Computed values

Hf2Ta2C3 (R-3m) | r²SCAN | magnetization M: 0.00 μ_B/atom